DFT results

Nb₅Te₄ (space group I4/m, no. 87), (101) facet, 10.3 Å thin film by PBEsol => γ_surf 1.33 J m-2
Ca3VN3 (space group Cmcm), (001) surface, 10.0 Å film by LDA (remark: doubtful: it includes the strain energy of another functional's geometry) => γ_surf 1.10 J m-2
PdAu2Zn6 (space group C2/m), (100) surface, 16.7 Å film by PET-MAD-S 1.6 (machine-learned potential) => γ_surf 1.16 J m-2
NaHgF₃ (space group R3c, no. 161), (112̄0) facet, 5.9 Å thin film by HSE06 => γ_surf 0.27 J m-2
LaMnTiGe₂ (space group I4̄m2, no. 119), (100) facet, 4.1 Å thin film by MACE-MPA-0 (machine-learned potential) => γ_surf 1.37 J m-2
Ir2S3 (space group Pbcn), (010) surface, 9.0 Å film by PBEsol => γ_surf 1.52 J m-2
HfZr₅N₅ (space group C2/m, no. 12), (100) facet, 9.6 Å thin film by r2SCAN+SOC => γ_surf 2.88 J m-2
Mo₂CoNi₂Si₄ (space group P3̄m1, no. 164), (112̄0) facet, 7.5 Å thin film by r2SCAN => γ_surf 1.94 J m-2